Calculated properties

[PBEsol] Li2NiO2(0001) slab (P-3m1), 4.9 Å thick: IP = 2.39 eV
[BEEF-vdW] Sc6Sn2N (Fm-3m): ΔE_f = -0.79 eV/atom
[r2SCAN] Mg2InN, film with its surfaces parallel to the (11-20) planes, ≈8-Å-thick layer, indices in the ordered crystal's lattice basis (remark: doubtful): DOS within ~0.2 eV of E_F = 0.249 states/eV per atom
[HSE06] GeSi3C3Sn (Amm2), B at the C position (BC) (4-fold site), substituted fraction x = 1/12: ΔE_sub = -0.20 eV
[r2SCAN+rVV10] zinc tantalate (Imm2): ΔE_f = -2.78 eV/atom
[MACE-MPA-0 (machine-learned potential)] WCo2Al(110) slab (P4/mmm), 9.6 Å thick: surface energy σ = 2.54 J/m²
[HSE03] foordite tin niobate(001) slab, 11.1 Å thick: IP = 7.13 eV
[HSE06] CsLiSnCl6(11-20) slab (P312), 6.5 Å thick: EA = 3.80 eV